Computed values

PBEsol+DMFT gives NiSiP [F-43m, cubic] (in the unit cell of NiAlP) a largest screened d-shell local moment in the paramagnetic phase of 0.025 Bohr magnetons, a largest instantaneous d-shell magnetic moment of 0.985 Bohr magnetons and an effective mass enhancement of 1.067.